Simulation summary

Formula; Case; Method; Remark; Highest occupied level of the slab (before the step, relative to vacuum) [eV]; Lowest unoccupied level of the slab (before the step, relative to vacuum) [eV]; Highest occupied level of the slab (after the step, with any gaseous product gone, relative to vacuum) [eV]; Lowest unoccupied level of the slab (after the step, with any gaseous product gone, relative to vacuum) [eV]
Si(110), with one H on each top Si atom; "etch step (*Si)(*SiH)SiF2 + HF(g) + NH3(g) → (*Si)SiF3 + *SiH2 + NH3(g) (HF breaking the Si-Si chain bond, with NH3 as the proton's relay; once the site has reacted with 1 HF), 1.25 nm² cell"; r2SCAN+rVV10; its k-points omit Γ, so the gap may be too wide; -5.50; -3.45; -5.54; -3.48